Simulation summary

Q: What does DFT (r2SCAN) give for CsRbCa2As2 (P4mm)?
A: The mean electron effective mass is 0.25 electron masses.

Task: estimate the DFT (r2SCAN) result for Be substituting for Zn in Ag2ZnSiO4 (Pc) (1 in 4).
Answer: substitution energy -2.45 eV

Q: What does vdW-DF-cx give for the Ge_P defect in TaPO5 (P4/nmm) (site fraction 1/8) (remark: doubtful: it includes the strain energy of another functional's geometry)?
A: The substitution energy is 4.49 eV.

Q: What does DFT (r2SCAN) give for Pd2F5 (P-1)?
A: The density of states within about 0.4 eV of the Fermi level is 0.425 states/eV per atom.

Q: What does hybrid DFT (HSE06) give for the (001) surface of EuGa (C2/m) (5.2 Å film)?
A: The net magnetic moment is 3.66 μB per atom.

Task: estimate the DFT (r2SCAN) result for the As_S^0 defect in LaAsS (Pnma) (48-atom simulation cell).
Answer: net spin moment of the cell 1 μB and largest spin moment on one atom 0.439 μB

Task: estimate the AM05 result for the V_Si^0 defect in HfGeSi2O8 (Immm) (48-atom host supercell, chemical potentials taken from the elemental phases) (remark: doubtful: it includes the strain energy of another functional's geometry).
Answer: formation energy 13.13 eV

Q: What does DFT (r2SCAN) give for ZrTiSn (P31m)?
A: The density of states within about 0.4 eV of the Fermi level is 0.701 states/eV per atom.

Task: estimate the MS-B86bl result for ordered Mg0.25Cd0.75O (Pmmm).
Answer: calculated band gap 0.00 eV

Q: What does DFT (r2SCAN) give for the Nb_Hf defect in KCuHfS3 (Cmcm) (site fraction 1/6)?
A: The net spin moment of the cell is 1 μB and the largest spin moment on one atom is 0.704 μB.

Q: What does DFT (r2SCAN) give for the Al_B defect (site 1 of 2) in SnB4O7 (tin tetraborate) (Pmn21) (site fraction 1/16)?
A: The lattice constant a is 11.04 Å, the lattice constant b is 4.511 Å, the lattice constant c is 4.261 Å, the mean distance from the doped site to its 4 nearest neighbours is 1.723 Å and the change in volume per atom is 3.148 %.

Q: What does DFT (PBEsol) give for Hf4SnC2Se (P-6m2)?
A: The elastic constant C33 is 295.4 GPa, the elastic constant C44 is 121.5 GPa, the Poisson's ratio (Hill average) is 0.227, the longitudinal speed of sound in a polycrystal is 4.980 km/s, the transverse speed of sound in a polycrystal is 2.961 km/s and the elastic Debye temperature is 385.4 K.

Q: What does DFT (PBEsol) give for C15 ZrMo2 (Fd-3m)?
A: The density of states within about 0.4 eV of the Fermi level is 0.627 states/eV per atom.

Task: estimate the SevenNet-l3i5 (machine-learned potential) result for a neutral Cu-on-Zr antisite in HfZr2Cu (P4/mmm) (32-atom cell, from the pure elements).
Answer: formation energy 1.15 eV

Q: What does hybrid DFT (HSE06) give for I substituting for Te in Cs2PbTe2 (C2/c) (1 in 12)?
A: The calculated widest gap near the Fermi level is 0.872 eV, the calculated gap between filled and empty levels is 0.872 eV, the net spin moment of the cell is 1 μB and the largest spin moment on one atom is 0.283 μB.

Task: estimate the DFT (r2SCAN) result for a (11-20)-oriented V4InC2Sb surface (P-6m2) (film thickness 4.6 Å).
Answer: density of states within about 0.2 eV of the Fermi level 0.615 states/eV per atom

Q: What does optB88-vdW give for ZrAuGa (P-6m2)?
A: The calculated band gap is 0.00 eV.

Q: What does DFT (r2SCAN) give for Fe2Co5PtNi4 (P-1)?
A: The volume is 11.3 Å³ per atom.

Q: What does DFT (PBEsol) give for the (010) surface of Mg2YAu (Cmcm) (15.2 Å film)?
A: The work function is 3.04 eV.

Task: estimate the DFT (PBEsol) result for the Si_Mo^0 defect in Ta3MoSi2C6 (P3m1) (48-atom simulation cell).
Answer: density of states within about 0.4 eV of the Fermi level 0.357 states/eV per atom

Task: estimate the DFT (r2SCAN) result for V6WSi (Pm-3).
Answer: density of states within about 0.4 eV of the Fermi level 0.877 states/eV per atom

Q: What does DFT (r2SCAN) give for VAl12 (Im-3)?
A: The density of states within about 0.4 eV of the Fermi level is 0.488 states/eV per atom.

Task: estimate the r2SCAN+SOC result for Ir2Rh3 (P-1).
Answer: density of states within about 0.4 eV of the Fermi level 1.107 states/eV per atom

Task: estimate the DFT (r2SCAN) result for the F_O defect (site 1 of 2) in RbCO2 (Pbam) (site fraction 1/16).
Answer: net spin moment of the cell 1 μB and largest spin moment on one atom 0.160 μB

Task: estimate the DFT (r2SCAN) result for Ge5Te6 (C2/m).
Answer: density of states within about 0.4 eV of the Fermi level 0.440 states/eV per atom

Q: What does DFT (r2SCAN) give for the V_In^0 defect in La3IrIn3Sn2 (P31m) (27-atom host supercell, chemical potentials taken from the elemental phases)?
A: The formation energy is 1.37 eV.

Task: estimate the DFT (PBEsol) result for the As_Ge defect in Ta6AlGe (Pm-3) (site fraction 1/4).
Answer: substitution energy -0.11 eV

Task: estimate the hybrid DFT (HSE06) result for a neutral Sb vacancy in Ni9Si2Sb (P4/mmm) (48-atom cell, from the pure elements) (remark: doubtful: it includes the strain energy of another functional's geometry).
Answer: formation energy 2.91 eV

Task: estimate the DFT (PBEsol) result for a (100)-oriented Ta4Pt surface (I4/m) (film thickness 3.5 Å).
Answer: density of states within about 0.2 eV of the Fermi level 0.892 states/eV per atom

Q: What does DFT (PBEsol) give for a neutral Ge vacancy in Fe6Ge2P (P-62m) (27-atom cell, from the pure elements)?
A: The formation energy is 2.10 eV.

Q: What does hybrid DFT (HSE06) give for ordered NbW0.5Mo0.5 (Fm-3m)?
A: The calculated band gap is 0.00 eV.

Task: estimate the DFT (PBEsol) result for La3ScO6 (R-3).
Answer: volume 16.2 Å³ per atom